Calculated properties

compound, space group, functional, net spin moment [Bohr magnetons per atom], expt.
Tl3ScCr2Se6, C2/m, r2SCAN, 0.50, -
triclinic C4H8Cl3MoO2, #2, r2SCAN+rVV10, 0.00, -
tetragonal ZnFeMn6N2, #123, r2SCAN, 0.00, -
triclinic C14H28Cu2O20, #2, r2SCAN+rVV10, 0.02, -
tetragonal Re2Ce3N6, #139, r2SCAN, 0.13, -
BaRuSi, Cmcm, r2SCAN+rVV10, 0.05, -
monoclinic Cs3As2, #15, r2SCAN+rVV10, 0.20, -
Ca3Cr2O7, Cmc21, r2SCAN+U, 0.00, -
Na3Ir2O6, R-3, r2SCAN, 0.00, -
tetragonal AmFe2BaO5, #123, r2SCAN+U, 0.00, -
tetragonal FeMoV2, #123, r2SCAN, 0.15, -
triclinic Co5Li7O12, #2, r2SCAN+U, 0.00, -
orthorhombic Ni3Co, #25, r2SCAN, 1.02, "Co0.25Ni0.75 (alloy, Fm-3m): saturation moment per atom = 0.89 μB"
Ca2NbMoO6, P21/c, r2SCAN+U, 0.00, -
monoclinic PuU3Rb4O12, #12, r2SCAN+U, 0.00, -
orthorhombic CuCl2·2H2O, #53, r2SCAN+U+rVV10, 0.00, -